First-principles data

We ran r²SCAN+rVV10 on a surface W atom (bonded to 10 W, and to O of the adsorbate; 0.1 Å above the adsorbate-free surface's top heavy atom) beside intact adsorbed MeSO3H on clean W(110) surface (at a coverage of 0.88/nm²) (remark: at best metastable, as a reacted form is lower) and found that its shortest bond length W-W is 2.76 Å, its longest bond length W-W is 3.20 Å and its bond length W-O (to the adsorbate) is 2.15 Å.